Simulation summary

With MVS, we obtain for a neutral Ba vacancy (site 2 of 2) in 6H-BaFeO3 (space group P63/mmc) (30-atom cell) a N(E) within ~0.4 eV of EF of 0.129 states/eV per atom, a near-EF spin polarization of -25.92 %, a net spin magnetisation per cell of 22 Bohr magnetons and a largest local spin magnetic moment μ_spin of 3.881 Bohr magnetons.
With r2SCAN, we obtain for a neutral Ca-on-Pd antisite in CaPdGa2Ge (space group I4mm) (25-atom cell) a N(E) within ~0.4 eV of EF of 0.278 states/eV per atom.
Calculations on a Va_Ba⁰ center in BaAg₃Te₃ (space group R3̄) (calculated in a cell of 28 atoms) with vdW-DF3-opt2 yield a N(E) within ~0.4 eV of EF of 0.747 states/eV per atom.
Calculations on an Al_Rh⁰ center in TaRh₂Al (space group I4/mmm) (calculated in a cell of 32 atoms) with HSE06 yield a N(E) within ~0.4 eV of EF of 0.337 states/eV per atom.
Calculations on Nb₇ReRh₈ (space group Fmmm) (dopants on nearby sites) with PBEsol yield a N(E) within ~0.4 eV of EF of 0.784 states/eV per atom.
Calculations on a Va_Ca⁰ center (site 2 of 3) in Ca₅Mg (space group P6̄m2) (calculated in a cell of 24 atoms) with r2SCAN+D3(BJ) yield a N(E) within ~0.4 eV of EF of 1.082 states/eV per atom.
With HSE06, we obtain for a Br_S center in PdBiS (space group P2₁3) (sublattice concentration 1/8) a N(E) within ~0.4 eV of EF of 0.245 states/eV per atom.
Calculations on a Va_S⁰ center (3-fold site) in a sheet of TiSnSSe₃ (calculated in a cell of 36 atoms) with r2SCAN (remark: doubtful) yield a N(E) within ~0.4 eV of EF of 0.193 states/eV per atom.
Calculations on V₂Mo₂Ge₃Si₅ (space group Amm2) with LDA yield a N(E) within ~0.4 eV of EF of 0.363 states/eV per atom.
With HSE12s, we obtain for a S_N center (site 1 of 2) in In₄N₂PAs (space group P1) (sublattice concentration 1/8) a N(E) within ~0.4 eV of EF of 0.066 states/eV per atom.
With r2SCAN+rVV10, we obtain for La6Ir2CoAu (space group R3) a N(E) within ~0.4 eV of EF of 0.764 states/eV per atom.
With PBEsol, we obtain for Ti₃C₂Si MAX phase a N(E) within ~0.4 eV of EF of 0.303 states/eV per atom.
Calculations on a C_B center in Mg₂Rh₅GaB₂ (space group P4/mbm) (sublattice concentration 1/8) with PBEsol yield a N(E) within ~0.4 eV of EF of 0.269 states/eV per atom.
With r2SCAN, we obtain for a neutral Co-on-Ti antisite in Ti2CoNi2Si4 (space group P-3m1) (36-atom cell) a N(E) within ~0.4 eV of EF of 0.345 states/eV per atom, a near-EF spin polarization of 15.47 %, a net spin magnetisation per cell of 1.393 Bohr magnetons and a largest local spin magnetic moment μ_spin of 1.933 Bohr magnetons.
Calculations on LaScNi₂Sn₂ (space group P3̄m1) with GAM yield a N(E) within ~0.4 eV of EF of 0.789 states/eV per atom, a VRH shear modulus G of 46.57 GPa, a VRH-averaged elastic modulus E of 115.7 GPa, an elastic tensor component C11 of 155.9 GPa, an elastic tensor component C12 of 64.71 GPa and an elastic tensor component C13 of 38.64 GPa.
Calculations on a Ge_Si center in TaMn₂Si (space group Fm3̄m) (sublattice concentration 1/8) with HSE06 (remark: doubtful: the cells may be in different spin or electronic states, so their differences needn't come from the stated change) yield a N(E) within ~0.4 eV of EF of 0.233 states/eV per atom and a largest local spin magnetic moment μ_spin of 0.729 Bohr magnetons.
Calculations on a Va_La⁰ center (next to 4 Au and 3 Pt) in La₄Pt₃Au (space group Pmm2) (calculated in a cell of 32 atoms) with HSE06 yield a N(E) within ~0.4 eV of EF of 0.641 states/eV per atom.
Calculations on a Va_Rh⁰ center (site 3 of 3) in Sr₈Rh₅ (space group Pm3̄m) (calculated in a cell of 26 atoms) with PBEsol yield a N(E) within ~0.4 eV of EF of 0.654 states/eV per atom.
Calculations on Pt₄S₂Se₃Te₃ (space group Pm) with rev-vdW-DF2 yield a N(E) within ~0.4 eV of EF of 0.293 states/eV per atom.
With PBEsol, we obtain for a Va_Sc⁰ center (15-fold site) in Sc₅Si₃ (space group P6₃/mcm) (calculated in a cell of 32 atoms) a N(E) within ~0.4 eV of EF of 0.751 states/eV per atom.
With r2SCAN, we obtain for a F_O center (site 4 of 8) in NbWV₂O₈ (space group Cm) (sublattice concentration 1/24) a N(E) within ~0.4 eV of EF of 0.258 states/eV per atom, a near-EF spin polarization of 87.89 %, a net spin magnetisation per cell of 16 Bohr magnetons and a largest local spin magnetic moment μ_spin of 1.918 Bohr magnetons.
Calculations on La₂Ni₄Sb₂CN (space group C2/m) with r2SCAN+rVV10 yield a N(E) within ~0.4 eV of EF of 0.672 states/eV per atom and an energy relative to the composition-weighted average of LaNi₂SbN and LaNi₂SbC in their Cmcm forms of 1.661 meV/atom.
Calculations on TiNb₂ (space group I4/mmm) with PBEsol yield a N(E) within ~0.4 eV of EF of 1.561 states/eV per atom.
With SCAN+rVV10, we obtain for a Ni_Ti⁰ center in TiNiCu₄Al₂ (space group Pmmm) (calculated in a cell of 32 atoms) a N(E) within ~0.4 eV of EF of 0.507 states/eV per atom.